Q: What does HSE06 give for cubic SnLi2Mn in Fm-3m?
A: The net magnetization is 1.2 Bohr magnetons per atom.